* B4P3N in P-43m: DFT-LDA (remark: doubtful: it includes the strain energy of another functional's geometry) alloy formation enthalpy from the F-43m parent compounds BN and BP 348.0 meV/atom
* B2PN in P-4m2: DFT (PBEsol) (remark: doubtful: it includes the strain energy of another functional's geometry) alloy formation enthalpy from the F-43m parent compounds BN and BP 532.1 meV/atom